DFT results

revPBE0 gives stannite Cu2CdSnS4 [I-42m] (at 3 GPa) a theoretical minimum direct band gap of 1.985 eV. Experimentally, Cu2CdSnS4 (I-42m) at ambient pressure has a band gap of 1.37 eV.